First-principles data

| compound | space group | system | method | result |
|---|---|---|---|---|
| Ba<sub>2</sub>Pt<sub>3</sub>CuGe<sub>4</sub> | P-4m2, tetragonal | neutral Cu on the Pt site (4-fold site), simulation box of 30 atoms | r2SCAN+SOC | density of states within about 0.4 eV of the Fermi level 0.479 states/eV per atom |
| TlInTe | Cmc2<sub>1</sub>, orthorhombic | - | DFT-PBEsol | density of states within about 0.4 eV of the Fermi level 0.260 states/eV per atom; energy of mixing from In2Te and Tl2Te in the P63/mmc structure 3.147 meV/atom |
| LaRh2Zn5 | Immm | Ag substituting for Zn (9-fold site), 1 in 20 | DFT-PBEsol | density of states within about 0.4 eV of the Fermi level 0.459 states/eV per atom |
| Pd<sub>5</sub>InSb | P4/mmm, tetragonal | Co dopant on a Pd site (12-fold site), substituted fraction x = 1/20 | DFT-r2SCAN | density of states within about 0.4 eV of the Fermi level 0.254 states/eV per atom; spin polarisation near the Fermi level -3.76 %; net spin moment of the cell 1.728 μB; largest spin moment on one atom 1.981 μB |